DFT results

[r2SCAN+rVV10 shifted to the HSE06 gap] NiPS [#60]: refractive index at 589 nm (along a) = 3.49, refractive index at 589 nm (along b) = 3.97, refractive index at 589 nm (along c) = 3.93
[r2SCAN shifted to the HSE06 gap] K2NaNpO5 [#71]: refractive index at 589 nm (along a) = 1.87, refractive index at 589 nm (along b) = 1.89, refractive index at 589 nm (along c) = 1.90
[r2SCAN+U+rVV10 shifted to the HSE06 gap] ordered TiI1.5Cl1.5 [#6]: refractive index at 589 nm (at 19° from a) = 2.12, refractive index at 589 nm (at 46° from c) = 2.37, refractive index at 589 nm (along b) = 2.48
[r2SCAN shifted to the HSE06 gap] Rb3YbV2O8 [P-3m1]: refractive index at 589 nm (across c) = 1.72, refractive index at 589 nm (along c) = 1.75
[r2SCAN+rVV10 shifted to the HSE06 gap] VO2(IO3) [#9]: refractive index at 589 nm (along b) = 2.20, refractive index at 589 nm (at 7° from a) = 2.29, refractive index at 589 nm (nearly perpendicular to the ab plane) = 2.57
[r2SCAN+rVV10 shifted to the HSE06 gap] PmCuPBr [#166]: refractive index at 589 nm (across c) = 3.50, refractive index at 589 nm (along c) = 3.64
[r2SCAN shifted to the HSE06 gap] SrBiO(BO3) [P21/c]: refractive index at 589 nm (along b) = 1.96, refractive index at 589 nm (perpendicular to the bc plane) = 1.98, refractive index at 589 nm (along c) = 2.04
[r2SCAN+rVV10 shifted to the HSE06 gap] MnFeTe2 [#115]: refractive index at 589 nm (across c) = 4.03, refractive index at 589 nm (along c) = 3.19
[r2SCAN+rVV10 shifted to the HSE06 gap] PuSnBr5 [P21/m]: refractive index at 589 nm (at 34° from a) = 2.06, refractive index at 589 nm (at 34° from c) = 2.14, refractive index at 589 nm (along b) = 2.17
[r2SCAN shifted to the HSE06 gap] Gd5O4(SeO3)2Cl3 [#12]: refractive index at 589 nm (at 26° from c) = 1.88, refractive index at 589 nm (along b) = 1.94, refractive index at 589 nm (at 27° from a) = 1.98
[r2SCAN shifted to the HSE06 gap] Li4Y3SbS8 [#166]: refractive index at 589 nm (across c) = 2.80, refractive index at 589 nm (along c) = 2.60
[r2SCAN+rVV10 shifted to the HSE06 gap] V(SO4)2Cl [C2/m]: refractive index at 589 nm (nearly perpendicular to the ab plane) = 2.05, refractive index at 589 nm (along b) = 2.31, refractive index at 589 nm (at 6° from a) = 2.39